Calculated properties

We ran r²SCAN on an O atom (bonded to 2 In and 1 Zn; 2.68 Å from the defect) at interstitial H (charge -1; as a hydroxyl; nearest metals Zn at 2.4 Å, Zn at 2.4 Å, Zn at 2.4 Å, Zn at 2.4 Å and In at 2.5 Å) in amorphous In-Zn oxide (In:Zn = 1:2) (remark: such values missed their lab check; a learned potential made the glass; it may ionize in a larger cell; metals trap two of the electrons, and in HSE06 such forms are almost never as stable as charge +1) and found that its quadrupole coupling C_Q of ¹⁷O is 4.57 MHz and its field-gradient asymmetry η is 0.60.

When an O atom (neighbours Ga at 1.83 Å (which has 4 O), Ga at 1.85 Å (4 O), In at 2.27 Å (6 O); H at 2.21 Å; 2.22 Å from the defect) at interstitial H (charge -1; as H on metal; nearest metals Ga at 1.5 Å, Ga at 2.5 Å, Ga at 2.7 Å, In at 2.9 Å and In at 3.2 Å) in amorphous multicomponent oxide with In, Ga and Zn cations in a mole ratio of 2:3:1 is calculated with r²SCAN (remark: such values missed their lab check; a learned potential made the glass; usually not the lowest form at this charge), the quadrupole coupling C_Q of ¹⁷O is 7.25 MHz and the field-gradient asymmetry η is 0.49.

When an O atom (bonded to 3 In and 1 Ga; to 2 In and 1 Ga without the defect; 3.05 Å from the defect) at an O vacancy holding two H (charge +2; as one H on metal and a hydroxyl; the missing O was bonded to 2 In and 2 Ga; nearest metals Ga at 1.8 Å, Ga at 1.9 Å, In at 2.7 Å, In at 3.2 Å and Ga at 3.5 Å) in indium gallium oxide (amorphous, 2 In per 1 Ga) is calculated with r²SCAN (remark: such values missed their lab check; a learned potential made the glass; includes a lasting rearrangement of the glass), the quadrupole coupling C_Q of ¹⁷O is 3.49 MHz and the field-gradient asymmetry η is 0.42.

When an O atom (bonded to 1 In and 2 Ga; 2.86 Å from the defect) at an O vacancy holding two H (charge 0; as two H on metals; the missing O was bonded to 2 Ga and 1 Zn; nearest metals Zn at 1.7 Å, Ga at 1.9 Å, Ga at 2.1 Å, Ga at 3.1 Å and Zn at 3.3 Å) in amorphous multicomponent oxide with In, Ga and Zn cations in a mole ratio of 1:2:1 is calculated with LAK on r²SCAN geometries (remark: such values missed their lab check; a learned potential made the glass), the quadrupole coupling C_Q of ¹⁷O is 5.13 MHz.

We ran r²SCAN with semicore states on an O atom (bonded to 1 Ga and 2 Zn at 1.84 to 2.02 Å) in amorphous In-Ga-Zn oxide (In:Ga:Zn = 1:4:1) (defect-free, quenched sample 3) (remark: such values missed their lab check; a learned potential made the glass) and found that its quadrupole coupling C_Q of ¹⁷O is 3.37 MHz.

We ran r²SCAN with semicore states on an O atom (bonded to 2 Ga and 1 Zn at 1.81 to 1.99 Å) in amorphous In-Ga-Zn oxide (In:Ga:Zn = 2:1:3) (defect-free, quenched sample 3) (remark: such values missed their lab check; a learned potential made the glass) and found that its quadrupole coupling C_Q of ¹⁷O is 4.96 MHz.

We ran LAK on r²SCAN geometries on an O atom (bonded to 2 Ga and 2 Zn; 3.32 Å from the defect) at an O vacancy holding two H (charge +2; as one H on metal and a hydroxyl; the missing O was bonded to 2 Ga and 1 Zn; nearest metals Ga at 1.5 Å, Zn at 2.4 Å, Ga at 2.5 Å, Zn at 3.1 Å and Zn at 3.3 Å) in gallium zinc oxide (amorphous, 1 Ga per 1 Zn) (remark: such values missed their lab check; a learned potential made the glass) and found that its quadrupole coupling C_Q of ¹⁷O is 2.70 MHz.

When an O atom (bonded to 2 In and 1 Zn; 3.56 Å from the defect) at an O vacancy with one H 4.4 Å away (charge -1; as H on metal; the missing O was bonded to 2 In and 2 Zn; the metals nearest to the vacant site are In at 1.8 Å, In at 2.0 Å, Zn at 2.2 Å, Zn at 3.2 Å and In at 3.5 Å) in indium zinc oxide (amorphous, 2 In per 1 Zn) is calculated with r²SCAN (remark: such values missed their lab check; a learned potential made the glass; the structure isn't a minimum in HSE06; it may ionize in a larger cell; metals trap two of the electrons, and in HSE06 such forms are almost never as stable as charge +1), the quadrupole coupling C_Q of ¹⁷O is 4.95 MHz and the field-gradient asymmetry η is 0.32.